First-principles data

GGA-PBEsol gives a sheet of CrBr3 in R-3 (1 layer) an electron affinity of 4.7 eV.
HSE06 hybrid DFT gives a neutral vacancy on the Cd sublattice in a sheet of cadmium bromide (CdBr2) (cell size N_atoms = 36) an electron affinity of 7.8 eV.